Simulation summary

| Crystal | Space group | Case | Method | Remark | Substitution energy [eV] |
|---|---|---|---|---|---|
| SnNbS₂Se₂ | #156 | Fe-on-Nb substitution (Fe_Nb), substituted fraction x = 1/4 | rev-vdW-DF2 | doubtful | 1.93 |
| MgCd2Zn2S5 | R3m | Te substituting for S (site 2 of 5), 1 in 20 | SevenNet-l3i5 (machine-learned potential) | - | 1.47 |
| NaSn₂ intermetallic | #12 | In-on-Sn substitution (In_Sn) (site 2 of 5), substituted fraction x = 1/16 | r²SCAN | doubtful: it includes the strain energy of another functional's geometry | 0.06 |
| demicheleite-(I) (BiSI) | Pnma | Pb substituting for Bi, 1 in 8 | MACE-MPA-0+D3(BJ) (machine-learned potential) | - | 0.06 |